Simulation summary

When HfWN2 (P-6m2) is calculated with DFT (LDA) (remark: doubtful: it includes the strain energy of another functional's geometry), the formation energy per atom is -1.36 eV per atom.